First-principles data

| compound | space group | method | result |
|---|---|---|---|
| Na2TeO3 | P21/c | an optimally tuned hybrid (PBE-based, with a spin-orbit correction) | min. direct gap minus E_g (optimally tuned hybrid DFT) 0.05 eV |
| anti-bixbyite Mg₃N₂ | - | an optimally tuned hybrid (PBE-based) | min. direct gap minus E_g (optimally tuned hybrid DFT) 0.00 eV; tuned short-range Fock exchange fraction α 23.3 %; second central moment of the Wannier function used in the tuning procedure 1.66 Å² |
| CuBS2 | I-42d | an optimally tuned hybrid (PBE-based, with a spin-orbit correction) | min. direct gap minus E_g (optimally tuned hybrid DFT) 0.00 eV |
| As₂Mg₂Zn | P3m1, trigonal | an optimally tuned hybrid (PBE-based, with a spin-orbit correction) | min. direct gap minus E_g (optimally tuned hybrid DFT) 0.29 eV |
| GaPSe2S2 | P222 | an optimally tuned hybrid (PBE-based, with a spin-orbit correction) | min. direct gap minus E_g (optimally tuned hybrid DFT) 0.25 eV |
| zircon-type LuVO4 | I41/amd | an optimally tuned hybrid (PBE-based, with a spin-orbit correction) | min. direct gap minus E_g (optimally tuned hybrid DFT) 0.00 eV |
| HfO₂ | P4₂/nmc, tetragonal | an optimally tuned hybrid (PBE-based, with a spin-orbit correction) | min. direct gap minus E_g (optimally tuned hybrid DFT) 0.07 eV |
| SrYScTe4 | Pnma | an optimally tuned hybrid (PBE-based, with a spin-orbit correction) | min. direct gap minus E_g (optimally tuned hybrid DFT) 0.00 eV |
| sphalerite-type CdSe | - | an optimally tuned hybrid (PBE-based, with a spin-orbit correction) | min. direct gap minus E_g (optimally tuned hybrid DFT) 0.00 eV |
| F₅HfRb | Cmce, orthorhombic | an optimally tuned hybrid (PBE-based, with a spin-orbit correction) | min. direct gap minus E_g (optimally tuned hybrid DFT) 0.03 eV |
| ZrSiO4 | I41/amd | an optimally tuned hybrid (PBE-based, with a spin-orbit correction) | min. direct gap minus E_g (optimally tuned hybrid DFT) 0.30 eV |
| gamma-N₅P₃ | - | an optimally tuned hybrid (PBE-based) | min. direct gap minus E_g (optimally tuned hybrid DFT) 0.69 eV; tuned short-range Fock exchange fraction α 24.3 %; second central moment of the Wannier function used in the tuning procedure 1.24 Å² |
| LiCd2InTe4 | I-42m | an optimally tuned hybrid (PBE-based, with a spin-orbit correction) | min. direct gap minus E_g (optimally tuned hybrid DFT) 0.00 eV |
| Ca₂Ni₃O₈ | C2/m, monoclinic | an optimally tuned hybrid (PBE-based) | min. direct gap minus E_g (optimally tuned hybrid DFT) 0.23 eV; tuned short-range Fock exchange fraction α 14.8 %; second central moment of the Wannier function used in the tuning procedure 0.95 Å² |
| GeO₈Ti₃ | Cmmm, orthorhombic | an optimally tuned hybrid (PBE-based, with a spin-orbit correction) | min. direct gap minus E_g (optimally tuned hybrid DFT) 0.00 eV |
| Cu2ZnSiTe2S2 | C2 | an optimally tuned hybrid (PBE-based, with a spin-orbit correction) | min. direct gap minus E_g (optimally tuned hybrid DFT) 0.01 eV |